| compound | space group | functional | result |
|---|---|---|---|
| CdTi4(AsO4)6 | P-1 | HSE | computed smallest valence-to-conduction band separation at the same k-point 4.44 eV |
| InSi4S | R-3m | HSE | computed smallest valence-to-conduction band separation at the same k-point 2.01 eV; computed E_gap with SO coupling 1.43 eV |
| W3TeS5 | C2/m | HSE | computed smallest valence-to-conduction band separation at the same k-point 1.60 eV |
| Ca2Mg6ZnN6 | P6_3/mmc | HSE | computed smallest valence-to-conduction band separation at the same k-point 2.65 eV |